DFT results

slab model of the orthorhombic Pca21 ZrO2 (001) surface (free-standing, 6 cation layers), polar axis c, with 1 HCl taken up on each face per 27 Å² cell, faces named by its polarization as cut by one-shot HSE06 on r2SCAN+rVV10 orbitals and geometries (remark: not checked against measurements; the film left that phase as it relaxed, and what it became depends on the search) => surface excess energy per unit area relative to the parent crystal and gaseous HCl at 0 K, averaged over both sides 0.214 J/m2, relative energy ΔE taking the bulk m-phase (P21/c) and isolated HCl at 0 K as zero 121.8 meV per cation
a free-standing (001) film of 6 cation layers cut from polar orthorhombic (Pca21) HfO2, polar axis c, with 1 H2O taken up on each face per 26 Å² cell, faces named by its polarization as cut by r2SCAN on r2SCAN+rVV10 geometries (remark: not checked against measurements; the film left that phase as it relaxed, and what it became depends on the search) => surface excess energy per unit area relative to the parent crystal and gaseous H2O at 0 K, averaged over both sides 0.477 J/m2, relative energy ΔE taking the bulk m-phase (P21/c) and isolated H2O at 0 K as zero 191.7 meV per cation
slab model of the orthorhombic Pca21 Hf0.5Zr0.5O2 (011) surface (free-standing, 8 cation layers), polar axis c, Hf and Zr in alternate planes, with 2 × (F⁻ added on the positive face and O replaced by F on the negative face) per 37 Å² cell by HSE06 on r2SCAN+rVV10 geometries (remark: not checked against measurements; includes the effect of the field from its faces' net charge; it may have no barrier to the lower form; only metastable) => surface excess energy per unit area, averaged over the top and bottom surfaces and referenced to the crystal and free HF and H2O at 0 K 0.678 J/m2, excess energy over the bulk monoclinic (P21/c) polymorph and free HF and H2O molecules at 0 K 264.8 meV per cation
free-standing 4-cation-layer (0001) slab of hexagonal P-3m1 La2O3, indexed on a 3.9 × 3.9 × 6.1 Å cell, 2×2 cell, with 3 HCl taken up on each face per 53 Å² cell by r2SCAN on r2SCAN+rVV10 geometries (remark: not checked against measurements; the film left that phase as it relaxed, and what it became depends on the search; the phase may yet survive in DFT) => surface excess energy per unit area relative to the parent crystal and gaseous HCl at 0 K, averaged over both sides -1.160 J/m2, energy relative to bulk hexagonal (P-3m1) phase and free HCl at 0 K -483.5 meV per cation, ΔE_ads per HCl vs. the bare slab (exothermic if negative) -2.169 eV